Relaxed structures from a DFT study of the aqueous cleavage of the Si-O bond of Si(CH3)2(OH)-OSi(OH)3 (a cluster model of a low-k organosilicate) by HF with HCl; 3 further explicit waters, its parts already together

They can include metastable forms and fragments. Learned potentials proposed many of the starting structures.

The reactants' complex (2 C, 1 Cl, 1 F, 18 H, 8 O and 2 Si atoms, singlet), relaxed in B3LYP-D4 in a continuum of water:
32
pbc="F F F"
C -3.056 -0.098 1.477
Si -1.224 0.138 1.404
C -0.435 0.734 2.962
O -0.471 -1.311 1.022
O -0.867 1.208 0.191
Si -0.777 1.558 -1.38
O -1.837 0.724 -2.286
O -1.118 3.118 -1.705
O 0.798 1.203 -1.786
F 2.776 -2.67 -1.054
Cl -1.601 -2.314 -1.683
O 2.106 -1.359 1.041
O 1.276 -1.521 -2.471
O 2.594 1.019 0.322
H -3.557 0.858 1.702
H -3.441 -0.47 0.514
H -3.326 -0.823 2.263
H -0.839 1.719 3.245
H -0.628 0.031 3.789
H 0.655 0.831 2.836
H -0.802 -1.759 0.201
H -1.85 -0.259 -2.17
H 0.358 -1.856 -2.282
H 1.161 1.613 -2.588
H 2.407 -1.943 0.279
H -0.603 3.815 -1.271
H 1.082 -1.39 1.052
H 2.356 -0.385 0.77
H 1.248 -0.57 -2.218
H 2.094 -2.146 -1.72
H 3.503 1.154 0.011
H 2.019 1.151 -0.468

The products' complex (2 C, 1 Cl, 1 F, 18 H, 8 O and 2 Si atoms, singlet), relaxed in B3LYP-D4 in a continuum of water:
32
pbc="F F F"
C -1.628 1.36 -2.634
Si -0.906 1.864 -1.018
C -1.211 3.586 -0.44
O -1.371 0.744 0.104
O 1.945 -0.684 -0.536
Si 2.574 -0.789 0.986
O 4.208 -0.822 0.938
O 2.047 -2.183 1.642
O 2.229 0.544 1.852
F 0.733 1.713 -1.16
Cl -0.613 0.837 3.045
O 0.262 -2.509 -1.617
O -1.617 -1.827 -0.068
O -0.624 -2.184 2.299
H -1.357 0.319 -2.871
H -2.727 1.434 -2.603
H -1.261 2.01 -3.445
H -0.717 3.765 0.53
H -2.292 3.76 -0.316
H -0.823 4.315 -1.169
H -1.15 0.86 1.069
H 4.648 -1.42 0.316
H 1.092 -2.275 1.87
H 1.656 0.193 -0.851
H -0.885 -2.142 -0.74
H 1.328 0.655 2.245
H 0.087 -2.288 -2.545
H 0.951 -1.866 -1.311
H -1.289 -2.077 0.862
H -0.706 -1.278 2.693
H -1 -2.802 2.946
H -1.583 -0.812 -0.075

The reactants' complex (2 C, 1 Cl, 1 F, 18 H, 8 O and 2 Si atoms, singlet), relaxed in B3LYP-D4 in a continuum of water:
32
pbc="F F F"
C 2.34 -1.455 -1.263
Si 1.405 -0.349 -0.135
C 1.558 -0.625 1.674
O 2.023 1.255 -0.432
O -0.164 -0.243 -0.614
Si -1.485 0.68 -0.734
O -1.24 1.633 -2.05
O -2.733 -0.362 -0.907
O -1.749 1.566 0.613
F -0.35 -3.522 0.671
Cl 0.746 3.208 1.324
O -1.955 -0.192 2.853
O 1.435 2.151 -2.669
O -2.403 -2.291 1.164
H 3.406 -1.476 -0.987
H 2.252 -1.113 -2.306
H 1.944 -2.48 -1.198
H 2.617 -0.617 1.979
H 1.125 -1.603 1.934
H 1.023 0.157 2.235
H 1.861 1.639 -1.423
H -1.861 2.352 -2.249
H -3.638 -0.031 -1.016
H -1.025 2.193 0.882
H -1.185 -3.001 0.874
H 1.675 1.985 0.21
H -1.064 -0.234 3.235
H -1.893 0.502 2.162
H 0.457 2.03 -2.649
H 1.757 1.613 -3.411
H -2.235 -1.604 1.86
H -2.647 -1.767 0.373

An intermediate (2 C, 1 Cl, 1 F, 18 H, 8 O and 2 Si atoms, singlet), relaxed in B3LYP-D4 in a continuum of water:
32
pbc="F F F"
C 1.875 -2.207 -0.426
Si 0.855 -1.102 0.671
C 1.322 -0.53 2.381
O 1.934 0.506 -0.093
O -0.504 -0.448 -0.024
Si -1.719 0.607 0.073
O -2.05 1.276 -1.37
O -3.028 -0.316 0.503
O -1.498 1.706 1.257
F -0.06 -2.498 1.321
Cl 1.017 3.389 0.718
O -0.076 2.949 -2.171
O 1.589 0.82 -2.738
O -2.548 -2.69 1.268
H 2.521 -2.838 0.207
H 2.514 -1.672 -1.141
H 1.208 -2.884 -0.983
H 1.813 0.452 2.411
H 2.002 -1.271 2.833
H 0.419 -0.493 3.012
H 1.85 0.58 -1.085
H -1.397 1.927 -1.735
H -3.9 0.083 0.648
H -0.726 2.32 1.165
H -1.524 -2.676 1.294
H 1.689 1.401 0.248
H 0.302 3.259 -1.311
H -0.247 3.746 -2.695
H 1.047 0.1 -3.097
H 0.982 1.595 -2.688
H -2.838 -1.75 0.952
H -2.826 -3.34 0.596

An intermediate (2 C, 1 Cl, 1 F, 18 H, 8 O and 2 Si atoms, singlet), relaxed in B3LYP-D4 in a continuum of water:
32
pbc="F F F"
C 2.052 -0.671 1.757
Si 0.252 -0.185 1.941
C -0.236 1.564 2.399
O -0.985 -1.348 1.569
O 0.148 0.191 0.066
Si -0.426 1.329 -0.919
O -0.214 0.891 -2.49
O -2.043 1.45 -0.567
O 0.314 2.783 -0.863
F 0.171 -0.784 3.587
Cl -1.614 -2.008 -2.743
O -2.753 -1.055 -0.099
O 2.275 -0.447 -2.99
O 0.994 -1.8 -1.228
H 2.562 -0.098 0.969
H 2.592 -0.531 2.706
H 2.126 -1.739 1.493
H 0.511 2.276 2.011
H -1.212 1.839 1.967
H -0.296 1.703 3.488
H -1.277 -1.848 2.347
H -0.689 0.077 -2.769
H -2.723 -0.068 -0.267
H 0.35 3.27 -0.027
H 0.668 -0.992 -0.637
H 3.079 -0.001 -2.678
H -2.59 2.094 -1.044
H -2.455 -1.474 -0.963
H 1.578 0.243 -2.996
H 1.625 -1.37 -1.915
H 0.177 -2.066 -1.749
H -1.963 -1.226 0.645
